Computed values

Crystal	Symmetry	System	Method	Result
TlSc4Te7	P-3m1	-	r²SCAN	bulk modulus 23 GPa
HfTi2Mo	F-43m	(100) surface	GGA-PBEsol	surface energy 2.02 J/m²
monoclinic Ac<sub>4</sub>AsS<sub>3</sub>	C2/m	-	r²SCAN	width of the clear window above the lowest plasmon 0.38 eV; width of the hyperbolic range of photon energy 0.00 eV; chroma C* 51; lightness L* 41; redness a* 51; yellowness b* 0.0
cubic ScPd<sub>2</sub>Ge	Fm-3m	-	GGA-PBEsol	net magnetic moment 0.00 μB per atom